LaNiRuGe2 [I-4m2] by HSE06 => energy of formation -0.8 eV/atom
Mn2GeBr6 [P-31m], P-31m-type order, 67% pairs of dissimilar atoms by LDA => largest spin moment on one atom 4.259 μB
Rh5Ni [P4/mmm] by r2SCAN-L => density of states within about 0.2 eV of the Fermi level 1.449 states/eV per atom
CoNiCu [P4/nmm] by RPA@PBEsol (remark: doubtful: it includes the strain energy of another functional's geometry) => energy of formation 0.0 eV/atom
Mn3Ge [Pm-3m], under uniaxial strain of -3% in the [001] direction by LDA => net moment 1.2 μB/atom; vs lab value: unstrained Mn3Ge (D0_22, I4/mmm): saturation moment per atom = 0.23 μB (298 K, composition Mn3.4Ge)
La3Sn4Ge2 [C2/m] by HSE06 => bulk modulus 60 GPa
Ti6RuPd [Pm-3] by MACE-MPA-0 (machine-learned potential) (remark: without LO-TO splitting) => top optical phonon 279 cm-1
YCd4 [Pmma] by LDA (remark: doubtful: it includes the strain energy of another functional's geometry) => energy of formation -0.3 eV/atom